DFT results

crystal, symmetry, system, functional, net moment [μB/atom]
InAuMnZr, No. 99, "+3% biaxial strain in (110), no Poisson relaxation", DFT-PBE, 0.77
V2ZrHfO8, No. 6, -, DFT-PBE, 0.17
Co2WCrO8, P2, -, DFT-PBE, 0.17
Tl4NiLu, No. 63, -, DFT-PBE, 0.00